The band of the twist of CH2 bonded to C and O (the lower in wavenumber of 2 such; one mode per cell) at the reacting site after the step O-HfCl3* + glycol → O-HfCl2(OCH2CH2OH)* + HCl (earlier: HfCl4 binds at O-H and loses Cl as HCl) on α-cristobalite SiO2(101) with 4.9 single silanols per nm² (1.6 nm² cell) was studied in r2SCAN+rVV10 (remark: such values missed their lab check in r2SCAN+rVV10; the product may have lower forms), where its harmonic wavenumber equals 1249 cm⁻¹.